Computed values

According to r2SCAN+rVV10, the reaction C8H18O3P* + H2O → OctPO3H2 + OH* at a full inhibitor layer of octylphosphonic acid (bound by OctPO3H2 → PC8H18O3* + ½ H2; 5.4 per nm²) on bare (110) face of tungsten (1.48 nm² cell) has a Bader charge of the reacting H atom at the transition state of 0.66 e.
At the r2SCAN+rVV10 level, the reaction [C6H5N]H* + Hf(NMe2)4 → [C6H5N]Hf(NMe2)3* + HNMe2 (Hf(NMe2)4 = tetrakis(dimethylamido)hafnium) at a full inhibitor layer of aniline (bound by aniline + OH* → C6H6N* + H2O; 3.3 per nm²), less one molecule per cell, on hexagonal-phase La$_2$O$_3$(0001) hydroxylated to 10.0 OH groups/nm² (1.20 nm² cell) (remark: the slab has a lower form; the surface has many forms, and lower ones may exist) shows a Bader charge of the reacting H atom at the transition state of 0.46 e and a Bader charge of the reacting Hf atom at the transition state of 2.46 e.
At the r2SCAN+rVV10 level, the reaction [C4H9O3P]H* + MoO2Cl2 → [C4H9O3P]MoOCl2(OH)* at a full inhibitor layer of butylphosphonic acid (bound by BuPO3H2 → PC4H10O3* + H*; 2.8 per nm²) on wurtzite-type CoO(0001) surface with a bridging OH coverage of 5.7 nm⁻² (model of the native oxide of Co) (1.40 nm² cell) shows a Bader charge of the reacting H atom at the transition state of 0.64 e and a Bader charge of the reacting Mo atom at the transition state of 2.53 e.
According to r2SCAN+rVV10, the reaction O-H* + HfCl4 → O-HfCl3* + HCl at a full inhibitor layer of trichloro(propyl)silane (bound by Si(nPr)Cl3 + H* → SiC3H7Cl2* + HCl; 2.5 per nm²), less one molecule per cell, on amorphous HfO$_2$ with 6.7 OH/nm² (1.19 nm² cell) (remark: one patch of a glass that a learned potential made) has a Bader charge of the reacting H atom at the transition state of 0.45 e, a Bader charge of the reacting Hf atom at the transition state of 2.56 e and a Bader charge of the reacting Cl atom at the transition state of -0.50 e.
At the r2SCAN+rVV10 level, the reaction O-H* + Hf(OiPr)4 → O-Hf(OiPr)3* + iPrOH (Hf(OiPr)4 = tetraisopropoxohafnium) on amorphous Al$_2$O$_3$ with 7.2 OH/nm² (2.22 nm² cell) (remark: one patch of a glass that a learned potential made; the slab has a lower form) shows a Bader charge of the reacting H atom at the transition state of 0.63 e and a Bader charge of the reacting Hf atom at the transition state of 2.67 e.
According to r2SCAN+rVV10, the reaction Hf(NMe2)4 → C8H23HfN4* + H* (by C-H scission; Hf(NMe2)4 = tetrakis(dimethylamido)hafnium) at a full inhibitor layer of butanethiol (bound by BuSH → C4H9S* + H*; 2.5 per nm²), less one molecule per cell, on bare TiC(100) (1.21 nm² cell) has a Bader charge of the reacting H atom at the transition state of 0.12 e.
At the r2SCAN+rVV10 level, the reaction O-H* + Ru(EtCp)2 → O-Ru(EtCp)* + EtCpH (Ru(EtCp)2 = bis(ethylcyclopentadienyl)ruthenium) at a full inhibitor layer of acetic acid (bound by AcOH + OH* → C2H3O2* + H2O; 3.8 per nm²), less one molecule per cell, on amorphous-like RuO$_2$ layer on Ru(0001) with 3.8 surface OH per nm² (modelling Ru's native oxide) (1.57 nm² cell) (remark: one patch of a glass that a learned potential made; the reference layer relaxed to a lower form) shows a Bader charge of the reacting H atom at the transition state of 0.43 e, a Bader charge of the reacting Ru atom at the transition state of 0.97 e and a Bader charge of the reacting C atom at the transition state of -0.17 e.